Simulation summary

Mn-Ru-Al compound MnRuAl (P4/nmm)
functional: DFT (r2SCAN)
elastic stiffness coefficient c33: 321.1 GPa
elastic stiffness coefficient c44: 193.7 GPa
polycrystalline Poisson's ratio ν (Hill average): 0.255
longitudinal sound speed in the polycrystalline material: 7.168 km s⁻¹
transverse acoustic velocity vT in polycrystalline form: 4.109 km s⁻¹
Debye temperature from elastic constants: 587.6 K

Mg-Co-Al compound MgCo2Al3 (P4/mmm)
functional: DFT (PBEsol)
elastic stiffness coefficient c33: 150.4 GPa
elastic stiffness coefficient c44: 13.58 GPa
Drude plasma energy ħω_p averaged over directions: 4.750 eV
ωp (basal plane): 4.296 eV
Drude plasma frequency for light polarized along c: 5.547 eV
directionally averaged resistivity–mean free path product: 11.34 10⁻¹⁶ Ω m²

Nb6CN2 (P-31m)
functional: DFT (PBEsol)
elastic stiffness coefficient c33: 443.2 GPa
elastic stiffness coefficient c44: 141.1 GPa
highest Gamma-point phonon wavenumber of the calculated cell: 662.0 cm^-1
energy of mixing ΔE_mix (reference states: Nb2N and Nb2C, both in space group P-31m): -8.626 meV atom⁻¹
polycrystalline Poisson's ratio ν (Hill average): 0.296
longitudinal sound speed in the polycrystalline material: 7.316 km s⁻¹

SiSe2 (I-42d)
functional: DFT (PBEsol)
elastic stiffness coefficient c33: 38.06 GPa
elastic stiffness coefficient c44: 26.56 GPa
polycrystalline Poisson's ratio ν (Hill average): 0.226
longitudinal sound speed in the polycrystalline material: 3.264 km s⁻¹
transverse acoustic velocity vT in polycrystalline form: 1.943 km s⁻¹
Debye temperature from elastic constants: 217.8 K

calcium scandium tantalum oxide Ca2ScTaO6 (P4/mmm)
functional: SOGGA
elastic stiffness coefficient c33: 373.7 GPa
elastic stiffness coefficient c44: 70.42 GPa
polycrystalline Poisson's ratio ν (Hill average): 0.268
longitudinal sound speed in the polycrystalline material: 7.470 km s⁻¹
transverse acoustic velocity vT in polycrystalline form: 4.203 km s⁻¹
Debye temperature from elastic constants: 595.7 K

NbMo3C2N2 (P-3m1)
functional: DFT (PBEsol)
elastic stiffness coefficient c33: 818.4 GPa
elastic stiffness coefficient c44: 262.8 GPa
polycrystalline Poisson's ratio ν (Hill average): 0.228
longitudinal sound speed in the polycrystalline material: 8.779 km s⁻¹
transverse acoustic velocity vT in polycrystalline form: 5.215 km s⁻¹
Debye temperature from elastic constants: 791.5 K

yttrium titanium niobium germanide Y2TiNbGe2 (P-4m2)
functional: DFT (PBEsol)
elastic stiffness coefficient c33: 176.2 GPa
elastic stiffness coefficient c44: 60.54 GPa
largest on-site spin moment: 0.132 μB
Drude plasma energy ħω_p averaged over directions: 2.744 eV
ωp (basal plane): 3.069 eV
Drude plasma frequency for light polarized along c: 1.938 eV

strontium lanthanum tantalum oxide Sr2LaTaO6 (R-3)
functional: DFT (PBEsol)
elastic stiffness coefficient c33: 183.9 GPa
elastic stiffness coefficient c44: 39.96 GPa
polycrystalline Poisson's ratio ν (Hill average): 0.330
longitudinal sound speed in the polycrystalline material: 5.425 km s⁻¹
transverse acoustic velocity vT in polycrystalline form: 2.731 km s⁻¹
Debye temperature from elastic constants: 369.6 K